First-principles data

formula; space group; functional; result
Ba3ZrSnO6; R-3c, #167; HSE06; "calculated least direct gap 2.22 eV; calculated band gap with spin-orbit coupling 2.18 eV"
BaPbZrPoO6; C2/c, #15; HSE06; volume 15.4 Å³/atom